Computed values

1. Ag2Al (space group P2/m), substitutional Hg impurity at the Ag site (Hg(Ag)) (next to 10 Ag and 2 Al), 1 out of 16: r2SCAN energy of substitution 0.41 eV
2. MgY2Cu2 (space group P4/mbm), substitutional Lu impurity at the Y site (Lu(Y)), 6.25% Lu doping: r2SCAN+D3(BJ) near-Fermi-level density of states (DOS, window half-width ≈ 0.4 eV) 0.829 states/eV per atom
3. HfNi6Si4 (space group P-6m2): r2SCAN a-axis length 6.523 Å, unit cell dimension c 3.567 Å
4. MgCd6Se6Te (space group R3m), neutral Cd vacancy defect (Vac(Cd)) (site 6 of 6), 42-atom supercell: r2SCAN average outward relaxation of the first-neighbor shell around the defect -0.139 Å, maximum host-atom displacement 0.203 Å
5. 2H-NbSe2, substitutional vanadium impurity at the Nb site, 1 out of 8: rVV10 maximum atom-resolved spin moment 1.327 μ_B
6. RbKAuAs (space group Ama2), (110) surface, film thickness 7.3 Å: HSE06 (remark: doubtful: it includes the strain energy of another functional's geometry) surface energy σ 0.49 J m-2
7. Fe5Pt4Ni (space group Pmmm), (110) surface, 6.5 Å film: r2SCAN workfunction 4.95 eV
8. Mn2Co4ZnIn (space group P4/mmm): MACE-MPA-0 (machine-learned potential) atomic volume 12.8 A^3/atom
9. TiPd2 (space group I4/mmm), substitutional Cd impurity at the Pd site (Cd(Pd)), 1 out of 18: PBEsol energy of substitution 0.30 eV
10. TaVSi (space group Pnma), substitutional Al impurity at the Si site (Al(Si)), 1 out of 8: TASK near-Fermi-level density of states (DOS, window half-width ≈ 0.4 eV) 0.358 states/eV per atom
11. ordered Sc0.625Ga0.375N (space group P2/m), substitutional Sn impurity at the Ga site (Sn(Ga)) (site 2 of 2), 1 out of 6: r2SCAN+SOC energy of substitution 1.69 eV
12. Y2ScTe2 (space group P4/mbm): MACE-MPA-0 (machine-learned potential) VRH shear modulus G 33.69 GPa, Young's modulus (Voigt–Reuss–Hill average) 86.36 GPa, elastic stiffness coefficient c11 89.89 GPa, elastic stiffness coefficient c12 56.43 GPa, elastic stiffness coefficient c13 48.52 GPa, elastic stiffness coefficient c33 107.5 GPa
13. UPt3 (space group P63/mmc): PBEsol a-axis length 5.671 Å, unit cell dimension c 4.960 Å, ρ 19.79 g/cm3, nearest-neighbor distance averaged over all atoms 2.818 Å, closest atom–atom distance 2.812 Å [experiment: a = 5.76, c = 4.9 Å (hcp), density = 19.4 g/cm³ (hexagonal)]
14. BeHfSi (space group P63/mmc), Ge substituting for Si, 1 in 24: r2SCAN energy of substitution 0.30 eV
15. Y3Ni2AuIn3 (space group P-62m), (10-10) surface, film thickness 19.5 Å: HISS computed bandgap 0.00 eV
16. Hf2Co2Au (space group P4/mbm), (100) surface, film thickness 10.4 Å: PBEsol near-Fermi-level density of states (DOS, window half-width ≈ 0.2 eV) 1.057 states/eV per atom
17. ScNiAl (space group P-62m): HSE06 computed bandgap 0.00 eV
18. Mg2Sc2Au2AgZn (space group P-4m2), neutral Au vacancy defect (Vac(Au)) (site 2 of 2), 32 atoms per supercell, pure elements as reference: HSE06 (remark: doubtful: it includes the strain energy of another functional's geometry) E_f 2.31 eV
19. Hf3ZrS4Se4 (space group P2/m): r2SCAN+D3(BJ) a-axis length 6.401 Å, b lattice parameter 3.697 Å, unit cell dimension c 12.19 Å
20. TiNi4Al5 (space group P4/mmm): PBEsol atomic volume 12.5 A^3/atom
21. CaSc2Pt3 (space group P4/mmm), substitutional Ni impurity at the Pt site (Ni(Pt)) (14-fold site), 1 out of 12: PBEsol energy of substitution 1.45 eV
22. ZrCoPt2 (space group I4/mmm), (100) surface, film thickness 7.8 Å: PBEsol+DMFT largest persistent d-electron local moment in the paramagnet 1.891 μ_B, largest equal-time local magnetic moment of any d shell 1.984 μ_B
23. Ca6Pt5Au (space group Immm), neutral O in an interstitial position (O(i)), 24-atom supercell: PBEsol near-Fermi-level density of states (DOS, window half-width ≈ 0.4 eV) 0.256 states/eV per atom
24. Ti3Ru2Pt (space group P4/mmm): r2SCAN+rVV10+SOC atomic volume 14.7 A^3/atom